Computed values

1. baddeleyite-type hafnium(IV) oxide, nearest-neighbor H$_\text{i}$–F$_\text{O}$ pair, charge -1, spin 1/2, on the O site with 3 Hf at a mean 2.08 Å, about C1 symmetry, nucleus: O with 4 Hf at 2.12 to 2.28 Å, 2.12 Å from the atom with the most spin: r2SCAN on HSE06 geometries (remark: this charge is never the stable one; in a test radical the isotropic part was over 25% off the all-electron value) ¹⁷O A$_{iso}$ -9.77 MHz, ¹⁷O axial hyperfine parameter b with A∥ = a + 2b -5.68 MHz
2. cubic diamond (carbon), Ga$_\text{C}$ defect: HSE06 (remark: a charge may not be stable; the host's gap may be too narrow; not checked against measurements) donor level (+/0) above E$_{v}$ 0.10 eV, donor level (+/0) below E$_{c}$ 5.20 eV
3. NbBe$_{12}$ in #139, r2SCAN structure: LAK mean Fermi velocity v$_{F}$ 7.46 ×10⁵ m/s
4. Hf3Ni7 in P-1, r2SCAN structure, axes a < b < c: r²SCAN ρλ product (constant mean free path, from the direction-averaged conductivity) 21.5 ×10⁻¹⁶ Ω m²
5. amorphous indium gallium zinc oxide with an atomic ratio of In:Ga:Zn = 2:1:1, O atom (bonded to 3 In; 3.13 Å from the defect) at an O vacancy holding one H (charge +1; as H on metal; the missing O was bonded to 1 In and 2 Ga; nearest metals In at 1.9 Å, Ga at 2.4 Å, Ga at 2.7 Å, Zn at 3.2 Å and Zn at 3.3 Å): r²SCAN (remark: such values missed their lab check; a learned potential made the glass) nuclear quadrupole coupling constant C_Q of ¹⁷O -4.93 MHz, electric field gradient asymmetry parameter 0.89
6. a-InGaZnO$_{4}$ obtained at a quenching rate of 270 K ps⁻¹, O atom (bonded to 2 In and 2 Zn; 3.64 Å from the defect) at interstitial H (charge +1; as a hydroxyl; nearest metals In at 2.6 Å, In at 2.7 Å, In at 2.8 Å, Ga at 2.8 Å and Zn at 2.9 Å): r²SCAN (remark: not checked against measurements; a learned potential made the glass; includes a lasting rearrangement of the glass; without the cell's charged background, about 0.2 eV higher per unit of positive charge; with the core hole its sign may differ) initial-state O 1s core-level binding energy shift relative to the O average in the defect-free film 0.22 eV, initial-state O 1s core-level binding energy shift relative to the same atom in the defect-free structure -0.01 eV
7. the reaction Al(CH3)2* → Al(CH3)* + CH3* on Mo(110): harmonic transition-state theory on RPBE//rev-vdW-DF2 (remark: no saddle, as the path falls straight to the products) lg(k$_{fwd}$/s⁻¹) at 200 °C 11.5, lg(k$_{fwd}$/s⁻¹) at 300 °C 11.6, lg(k$_{fwd}$/s⁻¹) at 400 °C 11.6, log10 of the reverse rate coefficient in s⁻¹ per surface site at 300 °C, for unit coverages of the reacting species 6.4
8. the aqueous cleavage of the Si-Ge bond of Si(GeH3)(OH)2-GeH3 (a cluster model of SiGe) by NH3, 3 further explicit waters, etchant at 1 mol/L, associative path: LC-ωPBE-D3(BJ)/SMD//B3LYP-D4 (remark: this method missed its lab check; the change with temperature is unreliable; ωB97M-V's barriers for Ge and SiGe are far above those from measured etch rates) base-10 logarithm of the per-bond Eyring rate in s⁻¹ at 80 °C and an etchant concentration of 1 mol L⁻¹ -1.7